First-principles data

Task: estimate the SevenNet-0 (machine-learned potential) result for ScRh2Si2 (I4/mmm, #139).
Answer: E_form -1.1 eV/atom

Task: estimate the r2SCAN result for In4BAs4Sb (R3m, #160).
Answer: E_form 0.0 eV/atom

Task: estimate the SOGGA result for HfTi3CN (Amm2, #38).
Answer: E_form -1.1 eV/atom

Q: What does LDA give for ordered CsMg0.5Zn0.5AgSe2 (C222, #21)?
A: The E_form is -0.8 eV/atom.

Q: What does SevenNet-0 (machine-learned potential) give for ordered PbS0.25Se0.5Te0.25 (Cmmm, #65)?
A: The E_form is -0.5 eV/atom.

Q: What does PET-OMAD-S (machine-learned potential) give for Al5P4As (Imm2)?
A: The E_form is -0.5 eV/atom.

Task: estimate the BLYP result for NaTlSSe (I2_12_12_1, #24) (remark: doubtful: it relaxed to a cell whose proportions differ from the given one's by over 8%).
Answer: E_form -0.7 eV/atom

Task: estimate the SevenNet-l3i5 (machine-learned potential) result for ordered PbZn1.5Cd0.5O3 (C2, #5).
Answer: E_form -1.1 eV/atom

Task: estimate the r2SCAN result for Mn2FeC6As6 (P-31m).
Answer: E_form 1.2 eV/atom

Task: estimate the MACE-MPA-0 (machine-learned potential) result for BaPtSn3 (I4mm).
Answer: E_form -0.7 eV/atom

Task: estimate the rVV10 result for Cs2Ag2TiS4 (C222, #21).
Answer: E_form -1.1 eV/atom

Task: estimate the HSE06 result for TiMo2SiC2 (P6_3/mmc, #194).
Answer: E_form -0.5 eV/atom

Q: What does LDA give for BaMgS2 (Cmcm, #63)?
A: The E_form is -2.0 eV/atom.

Task: estimate the PET-OMat-S (machine-learned potential) result for TiPd5Sb (P4/mmm, #123).
Answer: E_form -0.5 eV/atom

Q: What does HSE06 give for Co2GeS4 (I-42m) (remark: doubtful: it relaxed to a cell whose proportions differ from the given one's by over 8%)?
A: The E_form is -0.7 eV/atom.

Task: estimate the r2SCAN+D3(BJ) result for Bi2SO6 (C2/c, #15).
Answer: E_form -1.5 eV/atom

Q: What does WC give for ordered Li0.5Rb0.5NaS (P4mm, #99)?
A: The E_form is -1.1 eV/atom.

Q: What does HSE06 give for NbMoAs2 (P3m1, #156)?
A: The E_form is -0.5 eV/atom.

Task: estimate the PBEsol result for KRhS2 (P-3m1).
Answer: E_form -0.8 eV/atom

Task: estimate the PBEsol result for Cu2HgGeS2Se2 (C2, #5).
Answer: E_form -0.3 eV/atom

Task: estimate the HSE06 result for Cu2HgO3 (R-3m, #166) (remark: doubtful: the run may have ended in a false, metastable or unconverged electronic or spin state).
Answer: E_form -0.1 eV/atom

Task: estimate the optB88-vdW result for Ba4CaTe5 (R-3m).
Answer: E_form -1.8 eV/atom

Q: What does PBEsol give for TiMoInC (P63mc)?
A: The E_form is -0.5 eV/atom.

Q: What does SCAN give for strontium carbonate (R3m, #160)?
A: The E_form is -2.5 eV/atom.
In the lab, SrCO3 (Pnma) shows a formation enthalpy of -1218.4 kJ/mol (298 K).